formula  space group  case  functional  result  experimental value
ordered CdSe0.5Te0.5  R-3m  -  DFT (PBEsol)  density ρ 7.285 g/cm^3; average nearest-neighbor distance ⟨dNN⟩ 2.882 Å; a-axis length 4.089 Å; unit cell dimension c 40.74 Å; avg. NN distance at the Cd site (6 neighbors) 2.910 Å  -
SbBP2  P3m1  -  DFT (r2SCAN)  density ρ 4.098 g/cm^3; average nearest-neighbor distance ⟨dNN⟩ 2.204 Å; a-axis length 3.424 Å; unit cell dimension c 15.53 Å; avg. NN distance at the Sb site (4 neighbors) 2.742 Å  -
Pd2CuCo9  Immm  -  DFT (r2SCAN)  density ρ 9.532 g/cm^3; average nearest-neighbor distance ⟨dNN⟩ 2.508 Å; a-axis length 3.612 Å; length of lattice vector b 7.141 Å; unit cell dimension c 10.90 Å; mean interatomic distance between palladium and its 12 nearest neighbouring atoms 2.567 Å  -
MgSc2HfO6  R-3  -  DFT (r2SCAN)  density ρ 5.369 g/cm^3; average nearest-neighbor distance ⟨dNN⟩ 2.066 Å; a-axis length 5.395 Å; unit cell dimension c 14.31 Å; avg. NN distance at the Sc site (3 neighbors) 2.058 Å  -
TaAu3  P63/mmc  -  DFT (r2SCAN)  density ρ 18.34 g/cm^3; average nearest-neighbor distance ⟨dNN⟩ 2.837 Å; a-axis length 5.935 Å; unit cell dimension c 4.581 Å; avg. NN distance at the Au site (12 neighbors) 2.918 Å  -
Sn3MgO4  Cmcm  -  DFT (PBEsol)  density ρ 5.504 g/cm^3; average nearest-neighbor distance ⟨dNN⟩ 2.044 Å; a-axis length 7.121 Å; length of lattice vector b 8.680 Å; unit cell dimension c 8.677 Å; avg. NN distance at the Sn site (4 neighbors) 2.359 Å  -
AlZnRhIr  F-43m  -2.4% biaxial strain in the (110) plane  DFT (r2SCAN)  density ρ 12.45 g/cm^3; average nearest-neighbor distance ⟨dNN⟩ 2.522 Å; minimum first-shell coordination distance d_min of Al 2.520 Å; longest Al–X distance (X = first-shell neighbor) 2.603 Å; out-of-plane strain ε⊥ for the (110) orientation 1.772 %  -
Sn3Si2Ge2C3  Cm  -  DFT (r2SCAN)  density ρ 5.761 g/cm^3; average nearest-neighbor distance ⟨dNN⟩ 2.125 Å; a-axis length 20.61 Å; length of lattice vector b 3.351 Å; unit cell dimension c 5.096 Å; β (conventional cell) 103.5 deg  -
GaHgSTe  P-3m1  -  r²SCAN+D3(BJ)  density ρ 7.027 g/cm^3; average nearest-neighbor distance ⟨dNN⟩ 2.535 Å; a-axis length 3.584 Å; unit cell dimension c 18.27 Å; avg. NN distance at the Hg site (4 neighbors) 2.869 Å  -
Pb3ZrSr4O12  P-1  -  DFT (r2SCAN)  density ρ 7.191 g/cm^3; average nearest-neighbor distance ⟨dNN⟩ 2.208 Å; a-axis length 5.850 Å; length of lattice vector b 5.957 Å; unit cell dimension c 8.317 Å; mean interatomic distance between zirconium and its 6 nearest neighbouring atoms 2.103 Å  -
BaZrIr  P4/nmm  -  DFT (r2SCAN)  density ρ 8.189 g/cm^3; average nearest-neighbor distance ⟨dNN⟩ 2.999 Å; a-axis length 4.681 Å; unit cell dimension c 7.789 Å; avg. NN distance at the Ir site (4 neighbors) 2.685 Å  -
HfAl2O5  Cmcm  -  DFT (r2SCAN)  density ρ 5.874 g/cm^3; average nearest-neighbor distance ⟨dNN⟩ 1.878 Å; a-axis length 3.634 Å; length of lattice vector b 9.515 Å; unit cell dimension c 10.22 Å; mean interatomic distance between hafnium and its 6 nearest neighbouring atoms 2.080 Å  -
AlGa2NAs2  Cm  -  DFT (r2SCAN)  density ρ 5.010 g/cm^3; average nearest-neighbor distance ⟨dNN⟩ 2.112 Å; a-axis length 12.37 Å; length of lattice vector b 3.743 Å; unit cell dimension c 5.201 Å; β (conventional cell) 114.6 deg  -
AlCu  P6/mmm  -  DFT (r2SCAN)  density ρ 5.051 g/cm^3; average nearest-neighbor distance ⟨dNN⟩ 2.503 Å; a-axis length 4.982 Å; unit cell dimension c 4.154 Å; avg. NN distance at the Cu site (10 neighbors) 2.505 Å  AlCu (η, C2/m): density 5.31 g/cm³
rock salt cadmium selenide  -  +1% biaxial strain in the (001) plane  DFT (r2SCAN)  density ρ 6.831 g/cm^3; average nearest-neighbor distance ⟨dNN⟩ 2.822 Å; minimum first-shell coordination distance d_min of Se 2.822 Å; longest Se–X distance (X = first-shell neighbor) 2.871 Å; out-of-plane strain ε⊥ for the (001) orientation -0.741 %  unstrained CdSe (hexagonal, P63mc): density 5.67 g/cm³
PbRhHfLi  F-43m  -  DFT (r2SCAN)  density ρ 12.03 g/cm^3; average nearest-neighbor distance ⟨dNN⟩ 2.811 Å; a-axis length 6.492 Å; avg. NN distance at the Hf site (8 neighbors) 2.811 Å  -
Sn2MoHfS8  C2/m  -  DFT (r2SCAN)  density ρ 4.600 g/cm^3; average nearest-neighbor distance ⟨dNN⟩ 2.485 Å; a-axis length 12.62 Å; length of lattice vector b 7.418 Å; unit cell dimension c 7.089 Å; β (conventional cell) 123.3 deg  -
BaSrZn2SiGe  P3m1  -  DFT (r2SCAN)  density ρ 4.924 g/cm^3; average nearest-neighbor distance ⟨dNN⟩ 2.813 Å; a-axis length 4.344 Å; unit cell dimension c 9.421 Å; avg. NN distance at the Ge site (3 neighbors) 2.508 Å  -
TiHfCN  P4mm  -  DFT (r2SCAN)  density ρ 9.477 g/cm^3; average nearest-neighbor distance ⟨dNN⟩ 2.187 Å; a-axis length 3.147 Å; unit cell dimension c 8.928 Å; avg. NN distance at the Hf site (6 neighbors) 2.228 Å  -
Cu2AuHf3  P4/mmm  -  DFT (r2SCAN)  density ρ 13.56 g/cm^3; average nearest-neighbor distance ⟨dNN⟩ 2.805 Å; a-axis length 3.250 Å; unit cell dimension c 9.965 Å; avg. NN distance at the Au site (14 neighbors) 3.105 Å  -
K2TeS2  Cmc2_1  -  hybrid DFT (HSE06)  density ρ 2.966 g/cm^3; average nearest-neighbor distance ⟨dNN⟩ 2.771 Å; a-axis length 7.605 Å; length of lattice vector b 10.41 Å; unit cell dimension c 7.636 Å; avg. NN distance at the K site (9 neighbors) 3.473 Å  -
cubic Laves phase Cr2Ta  -  -  DFT (r2SCAN)  density ρ 11.61 g/cm^3; average nearest-neighbor distance ⟨dNN⟩ 2.573 Å; a-axis length 6.883 Å; avg. NN distance at the Ta site (16 neighbors) 2.885 Å  a = 6.95 Å (C15); Cr2Ta (C14, P63/mmc): density 11.2 g/cm³
AuNa3Te2  R-3c  -  DFT (r2SCAN)  density ρ 4.625 g/cm^3; average nearest-neighbor distance ⟨dNN⟩ 2.868 Å; a-axis length 8.403 Å; unit cell dimension c 18.36 Å; mean first-shell distance at the Te site 2.597 Å  -
Bi2Sr2Ba  P-3m1  -  DFT (PBEsol)  density ρ 5.905 g/cm^3; average nearest-neighbor distance ⟨dNN⟩ 3.437 Å; a-axis length 5.712 Å; unit cell dimension c 7.270 Å; avg. NN distance at the Bi site (8 neighbors) 3.547 Å  -
ZnTiMg  P4/nmm  -  DFT (r2SCAN)  density ρ 4.353 g/cm^3; average nearest-neighbor distance ⟨dNN⟩ 2.748 Å; a-axis length 3.181 Å; unit cell dimension c 10.37 Å; avg. NN distance at the Ti site (13 neighbors) 2.919 Å  -
WSrS4  I4_1/a  -  hybrid DFT (HSE06)  density ρ 4.155 g/cm^3; average nearest-neighbor distance ⟨dNN⟩ 2.339 Å; a-axis length 6.355 Å; unit cell dimension c 15.82 Å; avg. NN distance at the Sr site (8 neighbors) 3.166 Å  -
Cu2MgSiS2Te2  Fmm2  -  hybrid DFT (HSE06)  density ρ 4.493 g/cm^3; average nearest-neighbor distance ⟨dNN⟩ 2.342 Å; a-axis length 8.128 Å; length of lattice vector b 8.238 Å; unit cell dimension c 11.01 Å; mean interatomic distance between sulfur and its 4 nearest neighbouring atoms 2.354 Å  -
La6N4SO  C2/m  -  DFT (r2SCAN)  density ρ 6.659 g/cm^3; average nearest-neighbor distance ⟨dNN⟩ 2.608 Å; a-axis length 19.93 Å; length of lattice vector b 3.775 Å; unit cell dimension c 6.565 Å; β (conventional cell) 108.8 deg  -
PtPd2TeS5  Cm  -  r²SCAN+D3(BJ)  density ρ 6.716 g/cm^3; average nearest-neighbor distance ⟨dNN⟩ 2.413 Å; a-axis length 11.87 Å; length of lattice vector b 3.611 Å; unit cell dimension c 8.062 Å; β (conventional cell) 95.08 deg  -
MoZnSe4  P2/c  -  DFT (PBEsol)  density ρ 6.128 g/cm^3; average nearest-neighbor distance ⟨dNN⟩ 2.428 Å; a-axis length 5.564 Å; length of lattice vector b 7.537 Å; unit cell dimension c 6.167 Å; β (conventional cell) 90.44 deg  -
ordered HgS0.75Te0.25  P3m1  -  DFT (r2SCAN)  density ρ 7.535 g/cm^3; average nearest-neighbor distance ⟨dNN⟩ 2.594 Å; a-axis length 4.302 Å; unit cell dimension c 14.11 Å; avg. NN distance at the Hg site (4 neighbors) 2.643 Å  -
K2AsBr5  C2  -  DFT (r2SCAN)  density ρ 2.783 g/cm^3; average nearest-neighbor distance ⟨dNN⟩ 2.747 Å; a-axis length 13.85 Å; length of lattice vector b 6.183 Å; unit cell dimension c 9.090 Å; β (conventional cell) 122.1 deg  -